With r2SCAN, we obtain for GdNiBi in F-43m a maximum atomic magnetic moment μ_max of 7.06 μ_B, a saturation magnetization of 0.00 T and an energetic preference for ferromagnetism over the lowest-lying alternative ordering of -5.5 meV per magnetic atom.

With r2SCAN, we obtain for Fe5VSi2 in P4/mmm a maximum atomic magnetic moment μ_max of 2.77 μ_B, a saturation magnetization of 0.00 T, a magnitude of the spin polarization at the Fermi level of 0.0 % and an energetic preference for ferromagnetism over the lowest-lying alternative ordering of -30 meV per magnetic atom.